Simulation summary

- HfGeTi₂O₈ (P422): PBE lattice parameter a 5.000 Å, length of lattice vector c 4.871 Å, crystallographic density D_x 6.475 g/cc, mean nearest-neighbour (NN) spacing 1.931 Å
- VW₃CN₃ (P3m1): PBEsol lattice parameter a 2.842 Å, length of lattice vector c 11.19 Å, crystallographic density D_x 13.93 g/cc, mean nearest-neighbour (NN) spacing 2.146 Å, minimum first-shell distance around W 2.146 Å, d_max from W to its first coordination shell 2.190 Å
- Cu₃In₂AlO₆ (C2/m): PBEsol lattice parameter a 11.55 Å, unit-cell edge length b 3.137 Å, length of lattice vector c 9.386 Å, crystallographic density D_x 6.066 g/cc, mean nearest-neighbour (NN) spacing 1.890 Å, interaxial angle β in the conventional cell 119.0 deg
- Zn₂V₃O₈ (P31c): PBE+U lattice parameter a 5.925 Å, length of lattice vector c 9.538 Å
- GdRu₂BGe (Cmcm): PBE+U lattice parameter a 4.027 Å, unit-cell edge length b 11.15 Å, length of lattice vector c 7.313 Å
- HgCdSTe (P3m1), +0.75% uniaxial strain along [11-20]: PBEsol lattice parameter a 4.359 Å, length of lattice vector c 7.162 Å, crystallographic density D_x 6.621 g/cc, mean nearest-neighbour (NN) spacing 2.615 Å, minimum first-shell distance around S 2.545 Å, d_max from S to its first coordination shell 2.610 Å
- GeSb₂Se₂Te₂ (Imm2): r2SCAN lattice parameter a 5.888 Å, unit-cell edge length b 5.949 Å, length of lattice vector c 12.02 Å, crystallographic density D_x 5.750 g/cc, mean nearest-neighbour (NN) spacing 2.697 Å
- TaMo₃S₈ (P-6m2), -1.5% biaxial strain in the (0001) plane: r²SCAN+D3(BJ) lattice parameter a 3.161 Å, length of lattice vector c 24.70 Å, crystallographic density D_x 5.635 g/cc, mean nearest-neighbour (NN) spacing 2.406 Å, minimum first-shell distance around Ta 2.429 Å, d_max from Ta to its first coordination shell 2.429 Å
- CsK₂ScV₂O₈ (P-3m1), -2% uniaxial strain along [11-20]: PBE lattice parameter a 5.864 Å, length of lattice vector c 7.896 Å, crystallographic density D_x 3.478 g/cc, mean nearest-neighbour (NN) spacing 1.999 Å, minimum first-shell distance around Cs 3.205 Å, d_max from Cs to its first coordination shell 3.453 Å
- KNaTiO3 (C2/c), +1.5% uniaxial strain along [010]: PBEsol lattice parameter a 5.739 Å, unit-cell edge length b 11.15 Å, length of lattice vector c 5.426 Å, crystallographic density D_x 3.049 g/cc, mean nearest-neighbour (NN) spacing 2.072 Å, minimum first-shell distance around Na 2.310 Å
- 2H-tungsten(IV) selenide (P6₃/mmc), +3.6% biaxial strain in the (0001) plane: PBE+D3(BJ) lattice parameter a 3.399 Å, length of lattice vector c 12.62 Å, crystallographic density D_x 8.990 g/cc, mean nearest-neighbour (NN) spacing 2.560 Å, minimum first-shell distance around Se 2.560 Å, d_max from Se to its first coordination shell 2.560 Å; vs experiment: unstrained WSe2 (2H, P63/mmc): a = 3.282, c = 12.937 Å; unstrained WSe2 (P63/mmc): density 9.32 g/cm³
- Rb₂TlScBr₆ (Fm-3m), at 8 GPa: PBEsol lattice parameter a 10.56 Å, crystallographic density D_x 5.073 g/cc, mean nearest-neighbour (NN) spacing 2.774 Å, average distance from the Rb site to its 12 nearest neighbors 3.737 Å